DFT results

formula; space group; case; theory; remark; result
Bi2Sb2S3Te3; Cm; -; MACE-MPA-0+D3(BJ) (machine-learned potential); -; cell volume per atom 29 Å3/atom
ZnWO4; C2/c; sheet, 2 layers; r2SCAN0; -; ionization energy 9.3 eV
VCrTe3; R-3; -; LAK; doubtful: it includes the strain energy of another functional's geometry; mixing energy relative to V2Te3 and Cr2Te3 in the R-3 structure 28.95 meV/atom
Ba4Zr2HfPbO12; I4/mmm; -; r2SCAN meta-GGA; -; cell volume per atom 15 Å3/atom
Hf2Pd(110) surface; I4/mmm; 6.9 Å film; GGA-PBE; -; electron work function 3.9 eV
Cd2Al3CrS8; R-3m; neutral N_i, 28-atom cell, from the pure elements; GGA-PBE; -; energy of formation 2.4 eV
orthorhombic SiS2; Ibam; neutral Si vacancy, 36-atom cell, S-rich; MACE-MPA-0+D3(BJ) (machine-learned potential); -; energy of formation 2.2 eV
ZrTiNbN3; Imm2; -; GGA-PBEsol; -; "unit cell dimension a 3.094 angstrom; cell length b 4.389 angstrom; c-axis lattice parameter 9.327 angstrom; D_calc 7.186 g/cm³; average nearest-neighbor distance 2.156 angstrom; shortest interatomic distance 2.111 angstrom"